{"compound": "α-cristobalite SiO2(101) with a single-silanol surface concentration of 4.9 × 10¹⁴ cm⁻²", "system": "reaction O-SiMe(OMe)2* + H2O → O-SiMe(OH)(OMe)* + MeOH (co-reactant's ligand exchange; following O-H* + SiMe(OMe)3 → O-SiMe(OMe)2* + MeOH; the grafted Si is bonded to one O of the surface), A_cell = 1.63 nm²", "method": "r2SCAN+rVV10", "E_HOMO − E_vac of the slab after the reaction step with any gaseous product removed [eV]": -7.31, "post-reaction slab LUMO (vs. vacuum, any volatile product removed) [eV]": -1.43, "outward dipole of the supercell after the reaction and removal of any gaseous by-product, minus that of the pre-reaction surface [e Å]": -0.47}
{"compound": "monoclinic HfO2 with a fluorinated (001) face carrying bridging fluorine at an areal density of 7.6 nm⁻²", "system": "C atom (bonded to H and 2 O) of intact adsorbed HCOOH, surface coverage 0.95 nm⁻²", "method": "PBEsol ΔSCF on r2SCAN+rVV10 geometries", "remark": "its lab check passed, but had no case like this; one of several forms of this termination; the surface is metastable, as it has a lower form; less sure, as electrons probably drifted into a level that the hole pulls down", "BE(C 1s) relative to E_vac of the surface prior to adsorption (single-line experimental calibration) [eV]": 295.04}